{"formula": "methylated amorphous SiO2 with 2.8 Si-CH3/nm² and 1.4 OH/nm² (model of SiOCH)", "case": "reaction O-H* + RuCpEt(CO)2 → O-RuEt(CO)2* + CpH (RuCpEt(CO)2 = dicarbonyl(cyclopentadienyl)(ethyl)ruthenium), 1.45 nm² cell", "xc": "HSE06-D3(BJ)//r2SCAN+rVV10", "remark": "not checked against measurements; one patch of a glass that a learned potential made; the slab may have a lower form", "reaction energy (from the separated reactants to the adsorbed products) [eV]": 0.16, "reaction energy (from the separated reactants to the separated products) [eV]": 1.18, "desorption energy of the gaseous product [eV]": 1.02}
{"formula": "W(110) (clean surface)", "case": "reaction HfCl4 → HfCl3* + Cl* at a full inhibitor layer of 1,2,4-triazole (bound by triazole → C2H3N3*; 2.7 per nm²), less one molecule per cell,, 1.48 nm² cell", "xc": "rev-vdW-DF2//r2SCAN+rVV10", "remark": "not checked against measurements", "reaction energy (from the separated reactants to the adsorbed products) [eV]": -2.90}
{"formula": "splitting of chemisorbed Ru(CH2CHCHCH2) into a ruthenium adatom and adsorbed CH2CHCHCH2 on Ru(10-15)", "xc": "rev-vdW-DF2", "remark": "this method puts whole depositions too far uphill", "reaction energy (each species adsorbed separately) [eV]": -0.14}
{"formula": "Nb(110) + 3.3 F nm⁻² (terrace)", "case": "etch step *NbO + *F → NbOF(g) (the Nb is an adatom, and takes F from the terrace), 1.23 nm² cell", "xc": "r2SCAN+rVV10", "remark": "not checked against measurements", "reaction energy (to the adsorbed products, before desorption) [eV]": 0.25, "reaction energy (to the adsorbed product in its lowest form found) [eV]": -0.21}
{"formula": "the reaction SiHI2* → SiI2* + H* on Si-terminated C54-TiSi2(111)", "xc": "rev-vdW-DF2", "remark": "not checked against measurements", "reaction energy (each species adsorbed separately) [eV]": -0.09}
{"formula": "NH2/NH-terminated amorphous Si3N4 (4.3 NH2/nm², 4.3 NH/nm²)", "case": "reaction N-[C3H7Cl2Si]* + Hf(NMe2)4 → N-Hf(NMe2)3* + [C3H7Cl2Si]NMe2 (Hf(NMe2)4 = tetrakis(dimethylamido)hafnium) at a full inhibitor layer of trichloro(propyl)silane (bound by Si(nPr)Cl3 + H* → SiC3H7Cl2* + HCl; 2.6 per nm²), less one molecule per cell,, 1.16 nm² cell", "xc": "optB88-vdW//r2SCAN+rVV10", "remark": "not checked against measurements; its edge-sharing tetrahedra may be unusually reactive; one patch of a glass that a learned potential made; the slab has a lower form", "reaction energy (from the separated reactants to the adsorbed products) [eV]": -0.64}
{"formula": "a-Si2N2O (NH2: 1.7 nm⁻², OH: 3.4 nm⁻², NH: 3.4 nm⁻²)", "case": "reaction O-[C3H9Si]* + MoCl5 → O-MoCl4* + [C3H9Si]Cl at a full inhibitor layer of (dimethylamino)trimethylsilane (bound by SiMe3(NMe2) + H* → SiC3H9* + C2H7N; 2.5 per nm²), 1.18 nm² cell", "xc": "rev-vdW-DF2//r2SCAN+rVV10", "remark": "not checked against measurements; its edge-sharing tetrahedra may be unusually reactive; one patch of a glass that a learned potential made; the slab has a lower form", "reaction energy (from the separated reactants to the separated products) [eV]": -0.17}
{"formula": "the reaction SiCl2* → SiCl* + Cl* on Si-terminated TaSi2(10-12)", "xc": "RPBE//rev-vdW-DF2", "remark": "not checked against measurements", "reaction energy (each species adsorbed separately) [eV]": -0.53}
{"formula": "non-crystalline Al2O3 with 7.2 surface OH groups per square nanometer", "case": "reaction MoCl5 → MoCl4* + Cl* at a full inhibitor layer of trichloro(propyl)silane (bound by Si(nPr)Cl3 + H* → SiC3H7Cl2* + HCl; 2.7 per nm²), 1.11 nm² cell", "xc": "rev-vdW-DF2//r2SCAN+rVV10", "remark": "not checked against measurements; in the adsorbed product the ligand only bridges to the surface; one patch of a glass that a learned potential made; the slab has a lower form", "reaction energy (from the separated reactants to the adsorbed products) [eV]": 0.46}
{"formula": "Si27C18O45H54 model of porous organosilicate glass (SiCOH) with two methyls for every three silicon atoms", "case": "reaction Si-CH3 + H2 → Si-H + CH4 of one molecule with one Si-CH3 bond, at one 1.83 Å bond picked as typical, with the attacked Si bonded to 3 O and 1 C, and the leaving C to 3 H and 1 Si at angles of 110°, 110° and 112° to the bond", "xc": "rev-vdW-DF2 on r2SCAN+rVV10 geometries", "remark": "the same calculation in r2SCAN+rVV10 missed its lab check on reaction energies; the glass is a bond-switching model", "reaction energy (from the free gas and the empty glass, with the by-product removed to the gas, negative if favourable) [eV]": -0.03}
{"formula": "decomposition of adsorbed CCHCCHO to adsorbed CCHO and adsorbed CHC on the Mo(321) surface", "xc": "rev-vdW-DF2", "remark": "not checked against measurements", "reaction energy (each species adsorbed separately) [eV]": -0.68}
{"formula": "Si0.5Ge0.5(100)-(2×1), with one Cl on each dimer atom", "case": "etch step (*Si)2GeCl2 → the surface without it + GeCl2(g) (GeCl2 leaving; once the site has reacted with 1 Cl2), at a site where one Ge atom starts bonded to Cl at 2.14, Cl at 2.24, Si at 2.37, Si at 2.46 Å, 1.22 nm² cell", "xc": "rev-vdW-DF2//r2SCAN+rVV10", "remark": "r2SCAN+rVV10 missed its lab check on desorption; includes the strain of a crowded layer; one random arrangement of the alloy", "reaction energy (to the separated products) [eV]": 0.60, "desorption energy of the gaseous product [eV]": 0.26}
{"formula": "reaction Al(N(CH3)2)2(CH3)* → Al(N(CH3)2)(CH3)* + N(CH3)2* on Al-terminated Al3Ti(110)", "xc": "r2SCAN+rVV10//rev-vdW-DF2", "remark": "this method puts whole depositions too far uphill", "reaction energy (each species adsorbed separately) [eV]": -0.02}
{"formula": "C2H2 + O → CHC + OH reaction with all species adsorbed on Co(0001)", "xc": "optB88-vdW//rev-vdW-DF2", "remark": "not checked against measurements", "reaction energy (each species adsorbed separately) [eV]": 0.57}
{"formula": "Si(100)-(2×1) with one OH and one H per dimer, all OH on the same side of the dimer row", "case": "reaction O-H* + O-SiH2Cl* → (O)2SiH2* + HCl (later ligand exchange; following O-H* + SiH2Cl2 → O-SiH2Cl* + HCl; the grafted Si is bonded to one O of the surface), 1.18 nm² cell", "xc": "rev-vdW-DF2//r2SCAN+rVV10", "remark": "not checked against measurements", "reaction energy (to the separated products) [eV]": 0.51, "reaction energy (to the adsorbed products, before desorption) [eV]": 0.24, "desorption energy of the gaseous product [eV]": 0.27}
{"formula": "surface dissociation step CH3CHCH* + * → CH2CHCH* + H* on N/Ti-terminated TiN(100)", "xc": "r2SCAN+rVV10//rev-vdW-DF2", "remark": "not checked against measurements", "reaction energy (each species adsorbed separately) [eV]": 0.85}